Calculated properties

formula  space group  case  theory  result
GaAl3BAs5  R3m, rhombohedral  R3m site ordering, fraction of unlike pairs = 29%  HSE06  mean atomic volume 21.1 Å3/atom
AuAgCu2In  R3m, rhombohedral  -  PBEsol  density of states within about 0.2 eV of the Fermi energy 0.325 states/eV per atom
Cd2ZnSSe2  Cmc21, orthorhombic  uniaxial strain ε = -1.2% along [100]  vdW-DF-cx  hole effective mass m_h* harmonically averaged over directions 0.250 mₑ
Hf2Ti4PtSb  Pm, monoclinic  -  PBEsol  mean atomic volume 17.5 Å3/atom
BaAgCl6  C2/m, monoclinic  -  PBEsol  crystal density 3.786 g/cc; mean nearest-neighbour (NN) spacing 2.527 Å; length of lattice vector a 7.539 Å; b lattice parameter 9.466 Å; unit-cell edge length c 6.030 Å; angle β between the conventional lattice vectors a and c 111.0 °
ordered CoSi0.5Ge0.5  P21, monoclinic  -  r2SCAN  mean atomic volume 11.3 Å3/atom
Ta2NbGe2  P4/mbm, tetragonal  -  MACE-MPA-0 (machine-learned potential)  lowest zone-center optical phonon frequency (negative if imaginary) 67.06 1/cm
Rb2GeBr3Cl2I  P1, triclinic  -  PET-MAD-S 1.6 (machine-learned potential)  K_0 13 GPa